First-principles data

Q: What does DFT (LDA) give for an Al(Sc)⁰ center in AlZnScO4 (space group Imma) (vs. pure elements, 28 atoms/cell) (remark: doubtful)?
A: The defect formation energy is 0.7 eV.